DFT results

crystal  space group  system  method  remark  result
MgC₁₂  -  two-dimensional crystal, lattice parameters set to CdC₁₂ values  DFT (PBEsol)  -  DOS within ~0.2 eV of EF 0.072 states/eV per atom
Ru2Cl3Br3  Amm2  +2.4% biaxial strain in the (001) plane, other dimensions held  DFT (PBE)  -  DOS within ~0.2 eV of EF 0.861 states/eV per atom
ZrNbO₄  P4̄m2  -  TPSS  -  DOS within ~0.2 eV of EF 0.650 states/eV per atom
TiPt3Si4  Pm  +1.5% biaxial strain in the (001) plane  r2SCAN meta-GGA  doubtful: the average over energy may be far from the value at the Fermi level itself, and can even change the other way  DOS within ~0.2 eV of EF 0.514 states/eV per atom
Al₂Ga₂N₃Sb  Pm  -  PBEsol+D3  -  DOS within ~0.2 eV of EF 0.163 states/eV per atom
Ge₂N₂O  I4/mmm  4.5 GPa  MS2  -  DOS within ~0.2 eV of EF 0.079 states/eV per atom
hcp osmium  -  (0001) plane strained biaxially by +1.5%  r2SCAN meta-GGA  -  DOS within ~0.2 eV of EF 0.563 states/eV per atom; average vF 8.036 10⁵ m/s; strain energy Es 16.75 meV per atom; mean in-plane normal stress in the tension-positive convention 12.21 GPa
zinc arsenide  Pn3̄m  4 GPa  DFT (PBEsol)  doubtful  DOS within ~0.2 eV of EF 0.157 states/eV per atom